- Mn-decorated Σ3(111)/[1-10] coherent twin GB in fcc-Cu, taking the place of copper atoms, 6.02 solute atoms per square nanometre: DFT (r2SCAN) (remark: the solute's site lies off the boundary plane) nearest-neighbor Mn-Cu distance (shortest) 2.53 Å, Q_Bader of solute Mn 0.68 e, grain boundary expansion relative to the clean boundary, measured along the boundary normal 0.09 Å, Mn impurity moment 3.77 μB